Calculated properties

Ba2Sr2In2N (I41/amd) by r2SCAN → N 2p orbital occupancy per atom 4.8, centroid of the occupied N 2p PDOS (E$_F$ = 0) -1.76 eV
La$_3$Pd (Cmcm, orthorhombic) by r2SCAN → cell volume per atom 32 Å³ per atom